DFT results

Task: estimate the r2SCAN+rVV10 result for a cluster of 4 tungsten atoms on the (101) face of α-cristobalite SiO2 bearing 4.9 silicon-bound CH3 groups per square nanometer (unreacted with the surface) (remark: this method missed its lab check; a lower flat form between the capping groups may have been missed; the flat form isn't level).
Answer: energy of the heaped or upright form less the flat-lying form -0.76 eV

Q: What does r2SCAN+rVV10 give for a 4-atom Au cluster on θ-TaN(0001), with a full layer of NH in the places of the next N (unreacted with the surface) (remark: this method missed its lab check; a larger cell may hold a lower, longer shape; the program warned about an electronic state; the slab's magnetism may be an artefact; an idealized termination)?
A: The energy of the heaped or upright form less the flat-lying form is -0.49 eV.